Calculated properties

## CaF$_4$Mn (#125)
hybrid DFT (HSE06) results
computed minimum direct energy gap: 6.20 eV

## Au$_5$ClRb$_8$ (#82)
DFT (r2SCAN) results
D(E$_F$): 0.70 per eV per atom